r²SCAN gives the (100) surface of Zr5VSb2 in I4/mcm a workfunction of 3.93 eV.

AMSET without the carriers' screening of phonons (r²SCAN's bands fitted to HSE06's, with spin-orbit coupling) predicts that BaSrMgP₂ in Cmc2₁ (temperature: 900, bands: hse06, carriers: electrons, doping: 19) has an electron mobility at 900 K (AMSET) of 14 cm²/Vs, an AMSET electron mobility along the second-best axis at 900 K of 7 cm²/Vs, a POP share of the total electron scattering rate at 900 K (pure crystal) of 96 %, an intrinsic electron–polar-phonon scattering rate at 900 K of 274.2 per ps, a μe (n = 10¹⁹ cm⁻³, 900 K, AMSET) of 13 cm²/Vs and a σ (AMSET, ne = 10¹⁹ cm⁻³, T = 900 K) of 21 S/cm.

r²SCAN+rVV10 gives Ba2SnTe3 in C2/m a shear modulus μ of 19 GPa and an elastic modulus (E) of 48 GPa.

r²SCAN predicts that a (010)-oriented Li₂Ca₆Zn surface in Fmmm has a workfunction of 2.91 eV.

r²SCAN predicts that Ba₂ZnTeO₆ in Fm3̄m has a ρ of 6.92 g/cm³, an energy above the convex hull of competing phases of -42 meV per atom and a cohesive energy of the solid of 4.69 eV/atom.

r²SCAN+U gives SnV₃O₈ in P1 a site magnetic moment (max.) of 0.85 μ_B, a saturation magnetization of 0.28 T and an energy of the lowest non-ferromagnetic order relative to the ferromagnetic state of 5 meV per magnetic atom.

r²SCAN, from the optical spectrum gives GaTa₄Te₄Se₄ in F4̄3m a conduction-electron plasma energy of 0.53 eV.

Slack's formula on r²SCAN+rVV10's elastic constants gives In₄Sb₃P in P4̄3m a κ_lat at 300 K from Slack's equation of 3.0 W/m-K.

ensemble Monte Carlo (on r²SCAN's valleys corrected by HSE06, with an input set by hand) gives CuSc5S8 in F-43m (bands: hse06, direction: fastest, kelvin: 300, field: 100, length: 50, mass: 1.11) (remark: with an input chosen by hand) an electron mobility parallel to the electric field (Monte Carlo) of 25 cm²/Vs.

r²SCAN gives ZnBeGe2N4 in I-4 a lattice thermal conductivity along the most conductive direction at 300 K (BTE, r2SCAN) of 57.80 W/m-K.

Boltzmann equation in r²SCAN+rVV10 predicts that ScTe₅ in P1̄ (temperature: 300) (remark: relaxed again to a b axis 9% shorter than its try's) has a κl,avg (300 K, phonon BTE, r2SCAN) of 0.74 W/m-K, a lattice thermal conductivity along the least conductive direction at 300 K (r2SCAN) of 0.51 W/m-K, a κph anisotropy (most conductive over least conductive direction) at T = 300 K in r2SCAN of 2.08, a r2SCAN average phonon linewidth-to-frequency ratio at 300 K of 4.0 % and a coherence fraction κC/(κP + κC) at 300 K from r2SCAN BTE calculations of 16.37 %.

r²SCAN gives NiHf₂N₂ in P3̄m1 a shear modulus μ of 29 GPa and an elastic modulus (E) of 82 GPa.